r2SCAN ΔSCF on r2SCAN+rVV10 geometries run on (101) face of alpha-cristobalite SiO₂ carrying 4.9 hydroxyls per square nanometre as single silanols, O atom (in C3H9HfO3; bonded to C and Hf; accepting an H bond from O; one of 3 alike) of the adsorbed product of the step O-H* + Hf(OMe)4 → O-Hf(OMe)3* + MeOH, adsorbate coverage of 0.61 per nm² (remark: its lab check passed, but had no case like this; the product may have lower forms) finished: O 1s XPS binding energy referred to the vacuum level of the surface before adsorption and calibrated to a single measured peak = 537.20 eV, O 1s chemical shift referenced to the substrate's own O 1s line = -0.78 eV, initial-state term of ΔEB(O 1s) relative to the substrate line = -0.35 eV, screening component of the substrate-referenced oxygen 1s binding-energy shift = -0.43 eV